compound & case & method & remark & stable charge with the Fermi level at the VBM of GaN [e] & stable charge with the Fermi level at the CBM of GaN [e] \\
\hline
interstitial hydrogen near the interfaces of SiO$_{2}$ with the two polar faces of GaN & 1.6 Å into the amorphous SiO2 from interface 1, the Ga face, (0001), of GaN against SiO2, bonded to 1 O at charge +1, bonded to 1 Ga at charge -1 & hybrid DFT (HSE06) & one site in one model; shallow levels aren't counted & 1 & -1 \\
O_i near the Al$_{2}$O$_{3}$/GaN(0001) interface & 3.8 Å into the amorphous Al2O3 from interface 1, the Ga face, (0001), of GaN against Al2O3, bonded to 2 Al + 1 O at charge 0, bonded to 3 Al at charge -2 & HISS & one site in one model; shallow levels aren't counted & 0.00 & -2 \\